Computed values

PET-OMAD-S (machine-learned potential) run on Ti3GaB (Cmcm, No. 63) finished: elastic-constant Debye temperature TD = 524.0 K
DFT-r2SCAN run on CdGePAs (I212121) finished: elastic-constant Debye temperature TD = 302.0 K
DFT-PBEsol run on Al7P2As3Sb2 (R3m) finished: elastic-constant Debye temperature TD = 369.4 K
DFT-PBEsol run on RuNiRh (I4mm, No. 107) finished: elastic-constant Debye temperature TD = 511.0 K
DFT-PBEsol run on K4AuHCl2 (P2/m, No. 10) finished: elastic-constant Debye temperature TD = 177.8 K
DFT-HSE06 run on RuIrAu2 (I-4m2, No. 119) finished: elastic-constant Debye temperature TD = 250.4 K
DFT-PBEsol run on HfZrRh2P2 (R3m, No. 160) finished: elastic-constant Debye temperature TD = 345.1 K
DFT-PBEsol run on TaPdSi (Pnma, No. 62) finished: elastic-constant Debye temperature TD = 374.3 K
DFT-PBEsol run on AgCuZnSiTe4 (I-4, No. 82) finished: elastic-constant Debye temperature TD = 212.8 K
DFT-PBEsol run on AgAlGeSe4 (I-4, No. 82) finished: elastic-constant Debye temperature TD = 223.2 K
DFT-PBEsol run on HfIn2Al (I-4m2, No. 119) finished: elastic-constant Debye temperature TD = 312.8 K
DFT-PBEsol run on CdInPSe (R3m, No. 160) finished: elastic-constant Debye temperature TD = 235.0 K